Computed values

With ωB97M-V/SMD//B3LYP-D4 with 12 explicit outer waters, we obtain for the aqueous species As(PO4)(OH)2²⁻ (trigonal pyramidal, singlet, ligand bound by 1 phosphoryl O; ligand, in any protonation state: phosphate) a net intrinsic atomic orbital charge of the outer-sphere water molecules of -0.68 e.
With ωB97M-V/SMD//B3LYP-D4 with 12 explicit outer waters, we obtain for the aqueous species Pt(SO4)2(H2O)2²⁻ (square planar, singlet, ligand bound by 2 sulfuryl O; ligand, in any protonation state: sulfate) a net intrinsic atomic orbital charge of the outer-sphere water molecules of -0.26 e.
Calculations on [Ir(NH3)2(H2O)4]4+ (solvent: water) (octahedral, spin multiplicity 2) with ωB97M-V/SMD//B3LYP-D4 with 12 explicit outer waters (remark: a species often fell apart among outer waters) yield a net intrinsic atomic orbital charge of the outer-sphere water molecules of 1.10 e.
Calculations on aqueous [V(H2PO4)(OH)(H2O)4]⁺ (octahedral, triplet, ligand bound by 1 phosphoryl O, protonated at phosphoryl O ×2; ligand, in any protonation state: phosphate) with ωB97M-V/SMD//B3LYP-D4 with 12 explicit outer waters yield a net intrinsic atomic orbital charge of the outer-sphere water molecules of 0.44 e.
With ωB97M-V/SMD//B3LYP-D4 with 12 explicit outer waters, we obtain for aqueous [Ru(C3H2O4)(OH)(H2O)4]⁻ (octahedral, singlet, ligand bound by 1 carboxyl O; ligand, in any protonation state: malonate) a net intrinsic atomic orbital charge of the outer-sphere water molecules of -0.30 e.
Calculations on [YBr(H2O)7]²⁺(aq) (SAP geometry, singlet spin state) with ωB97M-V/SMD//B3LYP-D4 with 12 explicit outer waters (remark: a species may have a lower form) yield a net intrinsic atomic orbital charge of the outer-sphere water molecules of 0.69 e.
Calculations on the neutral complex [Cd(H3SiO4)(OH)(H2O)4] in water (octahedral, singlet, ligand bound by 1 O, protonated at O ×3; ligand, in any protonation state: silicate) with ωB97M-V/SMD//B3LYP-D4 with 12 explicit outer waters yield a net intrinsic atomic orbital charge of the outer-sphere water molecules of 0.04 e.
Calculations on the neutral complex [Mn(C2H3O2)(OH)(H2O)4] in water (octahedral, sextet, ligand bound by 1 carboxyl O; ligand, in any protonation state: acetate) with ωB97M-V/SMD//B3LYP-D4 with 12 explicit outer waters yield a net intrinsic atomic orbital charge of the outer-sphere water molecules of -0.11 e.
With ωB97M-V/SMD//B3LYP-D4 with 12 explicit outer waters, we obtain for the neutral complex [Mg(C6H6O7)(H2O)3] in water (octahedral, singlet, ligand bound by 1 alcohol OH and 2 carboxyl O, protonated at carboxyl O and coordinated alcohol O; ligand, in any protonation state: citrate) a net intrinsic atomic orbital charge of the outer-sphere water molecules of 0.10 e.
Calculations on aqueous [NbO(C2HO4)(C2O4)(H2O)2] (pentagonal bipyramidal, singlet, ligand bound by 4 carboxyl O, protonated at carboxyl O; ligand, in any protonation state: oxalate) with ωB97M-V/SMD//B3LYP-D4 with 12 explicit outer waters yield a net intrinsic atomic orbital charge of the outer-sphere water molecules of 0.31 e.
With ωB97M-V/SMD//B3LYP-D4 with 12 explicit outer waters, we obtain for the aqueous [Mn(C2H7O7P2)(H2O)4]⁺ ion (octahedral, sextet, ligand bound by 2 phosphoryl O, protonated at alcohol O and phosphoryl O ×3; ligand, in any protonation state: 1-hydroxyethane-1,1-diphosphonate) (remark: a species often fell apart among outer waters) a net intrinsic atomic orbital charge of the outer-sphere water molecules of 0.38 e.